Computed values

Formula  Space group  Functional  Result
Ba5GaRh2O11  Pnma  r2SCAN shifted to the HSE06 gap  long-wavelength refractive index 2.69; ε_inf 7.26; long-wavelength birefringence 0.455; optical anisotropy Δn (589 nm) 1.222; direct absorption edge (α = 1 μm⁻¹) 1.20 eV; calculated E_onset − Eg 0.12 eV
LiCuPtO4  Imma  r2SCAN shifted to the HSE06 gap  long-wavelength refractive index 2.48; ε_inf 6.14; index of refraction n for 589 nm light 2.89; long-wavelength birefringence 0.044; optical anisotropy Δn (589 nm) 0.286; direct absorption edge (α = 1 μm⁻¹) 2.08 eV
C4H12F6N10Si  P-1  r2SCAN+rVV10 shifted to the HSE06 gap  long-wavelength refractive index 1.60; ε_inf 2.56; index of refraction n for 589 nm light 1.62; long-wavelength birefringence 0.279; optical anisotropy Δn (589 nm) 0.298; Vd 44
Sr2NpTiO6  C2/m  r2SCAN shifted to the HSE06 gap  long-wavelength refractive index 2.15; ε_inf 4.61; index of refraction n for 589 nm light 2.26; long-wavelength birefringence 0.027; optical anisotropy Δn (589 nm) 0.039; Vd 9.6